DFT results

* Ge(111):H (1 H per top Ge), etch step (*Ge)3GeBr + HBr(g) → (*Ge)2GeBr2 + *GeH (HBr breaking the Ge-Ge back bond), simulation box with 1.25 nm² in-plane area: HSE06-D3(BJ)//r2SCAN+rVV10 with a ωB97M-V cluster correction (remark: r2SCAN+rVV10 missed its lab check on barriers) E<sub>act</sub> (adsorbed reactants → TS) 2.15 eV, relative TS energy (separated reactants = 0) 1.92 eV, backward barrier 1.46 eV